DFT results

crystal, space group, case, method, remark, result
dissociation of adsorbed CH2NH2 into CHNH2* and H* on Si-terminated Mo3Si(110), -, -, rev-vdW-DF2, this method missed its lab check, activation barrier from the adsorbed reactant 0.91 eV
a-TiO2 with a surface OH coverage of 4.1 per nm², -, "reaction BuSH → SBu* + H* (by S-H scission; BuSH = butanethiol), supercell area of 1.46 nm²", optB88-vdW//r2SCAN+rVV10, r2SCAN+rVV10 missed its lab check on barriers; one patch of a glass that a learned potential made, activation barrier (from the adsorbed state) 0.42 eV; transition-state energy (relative to the separated reactants) -0.80 eV
"F-substituted hydroxylated α-Al2O3(0001), initially 15.3 bridging OH per nm², with 15.3 per nm² of them replaced by F", -, cell area 1.37 nm², r2SCAN+rVV10, -, mean Bader charge (added F bonded to 2 Al) -0.89 e; mean F-Al bond length (added F bonded to 2 Al) 1.801 Å
gaseous B(NMe2), -, -, PBE0-D3(BJ), -, B-N distance (centre to ligand) 1.371 Å; intrinsic atomic orbital charge on the central B 0.00 e; Bader charge on the central B 0.76 e
Si, -, "Ti at a substitutional site, most stable geometry for each charge state", r²SCAN, -, isotropic principal value of the elastic dipole (positive if it expands the crystal) (charge 0) 5.6 eV
monoclinic HfO2, P21/c, "vacancy of O, on the O site with 4 Hf neighbours at a mean 2.20 Å, net spin 0 μB at charge 0 and 1 μB at charge -1", DD-r2SCAN, such values missed their lab check, vertical photoionization energy (electron release from charge -1) 1.60 eV
baddeleyite (ZrO2), -, "As on the Zr site, charge -2, spin 1/2, about C1 symmetry, nucleus: O with 3 Zr at 2.06 to 2.17 Å, 3.34 Å from the atom with the most spin", r2SCAN on HSE06 geometries, this charge is never the stable one; in a test radical the isotropic part was over 25% off the all-electron value, isotropic ¹⁷O hyperfine coupling a -12.0 MHz; axial ¹⁷O hyperfine coupling b (A∥ = a + 2b) -3.09 MHz
Si2N2O-covered Si(001), -, Si atom (bonded to 2 O at 1.59 to 1.62 Å and 2 N at 1.73 Å; bonded to the added O; 3.5 Å into the amorphous Si2N2O from the interface) at a Si dangling bond (backed by two N and one O) with added OH (charge 0; 3.9 Å into the amorphous Si2N2O from the interface) in a stack, PBEsol ΔSCF on HSE06 geometries, atoms' shifts narrowly missed their lab check; one small model of the interface; the frozen core made Si's shifts 12% too large in test molecules; includes this model's interface dipole, core-level Si 2p binding-energy shift (relative to the mean line inside the Si without the defect) 2.43 eV; initial-state part of the Si 2p shift (relative to the mean line inside the Si without the defect) 0.73 eV; final-state (screening) part of the Si 2p shift (relative to the mean line inside the Si without the defect) 1.70 eV